layered hexagonal (held flat) Al0.75Sc0.25N with Ca on 8.33% of the cation sites and Zr on 8.33% of the cation sites, stress-free, one quasi-random Al28Sc12Zr4Ca4N48 cell | DFT-LDA (remark: not checked against measurements) | relative energy with respect to the wurtzite phase: 36.7 meV per formula unit